Computed values

## Ga on Ru's site in amorphous Ru80P20, mean over sites
DFT (r2SCAN) results
remark: not checked against measurements; a learned potential made the glass; some hops end in hardly any well; sites were chosen for an easy hop of the host's atom
barrier to jump into a neighbouring Ru vacancy: 0.42 eV